With HSE06, we obtain for Na4PtO4 (space group C2/m) a maximum magnitude of the atomic-sphere moment μ(Pt) of 0.72 Bohr magnetons and a maximum magnitude of the atomic-sphere moment μ(O) of 0.35 Bohr magnetons.

With r2SCAN, we obtain for Sr2ZrIrO6 (space group Fm-3m) a Curie temperature of 215 K, a TMF of 320 K, a TCW of 320 K and a total magnon bandwidth W_mag of 240 meV.